Simulation summary

At the B2GP-PLYP-D3(BJ)//ωB97X-D3(BJ) level, gaseous WF5(NiPr2) (name: (diisopropylamido)pentafluorotungsten) (remark: not checked against measurements) shows an ionisation energy (vertical) of 9.87 eV, a vertical electron affinity of 1.97 eV, an adiabatic electron affinity Eea of 2.41 eV and an E(neutral) − E(anion) at the anion's equilibrium geometry of 2.75 eV.
At the r2SCAN-D4//ωB97X-D3(BJ) level, gaseous Fe(chd)(CO)3 (name: tricarbonyl(1,3-cyclohexadiene)iron) (remark: not checked against measurements; the double hybrid and the other functionals disagree) shows an ionisation energy (vertical) of 8.04 eV, an adiabatic ionization potential of 7.55 eV, an adiabatic electron affinity including structural rearrangement of the anion of 0.97 eV and a vertical electron detachment energy of the rearranged anion of 2.65 eV.
At the B2GP-PLYP-D3(BJ)//ωB97X-D3(BJ) level, gaseous MoCl5(NiPr2) (name: pentachloro(diisopropylamido)molybdenum) (remark: not checked against measurements) shows an ionisation energy (vertical) of 8.09 eV, a vertical electron affinity of 3.35 eV, an adiabatic electron affinity Eea of 4.32 eV and an E(neutral) − E(anion) at the anion's equilibrium geometry of 4.63 eV.
At the CCSD(T)//ωB97X-D3(BJ) level, gaseous ScCl3(NCMe) (name: (acetonitrile)trichloroscandium) (remark: not checked against measurements) shows an ionisation energy (vertical) of 10.74 eV, an adiabatic ionization potential of 9.92 eV, a vertical electron affinity of -0.03 eV, an adiabatic electron affinity including structural rearrangement of the anion of 1.37 eV and a vertical electron detachment energy of the rearranged anion of 3.22 eV.
At the PBE0-D3(BJ)//ωB97X-D3(BJ) level, gaseous Mn(CF3)(CO)4 (name: tetracarbonyl(trifluoromethyl)manganese) (remark: not checked against measurements) shows an ionisation energy (vertical) of 8.96 eV, a vertical electron affinity of 1.77 eV, an adiabatic electron affinity Eea of 2.63 eV and an E(neutral) − E(anion) at the anion's equilibrium geometry of 3.11 eV.
According to CCSD(T)//ωB97X-D3(BJ), gaseous Sn(OMe)4 (name: tetramethoxotin) (remark: not checked against measurements) has an ionisation energy (vertical) of 10.33 eV, an adiabatic ionization potential of 9.43 eV, an adiabatic electron affinity Eea of 1.06 eV and an E(neutral) − E(anion) at the anion's equilibrium geometry of 2.50 eV.
At the ωB97M-V//ωB97X-D3(BJ) level, gaseous Sb(tBu)Cl2 (name: (tert-butyl)dichloroantimony) (remark: not checked against measurements) shows an ionisation energy (vertical) of 9.02 eV, an adiabatic ionization potential of 8.44 eV, an adiabatic electron affinity Eea of 1.45 eV and an E(neutral) − E(anion) at the anion's equilibrium geometry of 3.04 eV.
According to B2GP-PLYP-D3(BJ)//ωB97X-D3(BJ), gaseous YCp2(SH) (name: bis(cyclopentadienyl)(sulfanyl)yttrium) (remark: not checked against measurements) has an ionisation energy (vertical) of 8.51 eV, an adiabatic ionization potential of 7.88 eV, a vertical electron affinity of 0.26 eV, an adiabatic electron affinity Eea of 0.41 eV and an E(neutral) − E(anion) at the anion's equilibrium geometry of 0.47 eV.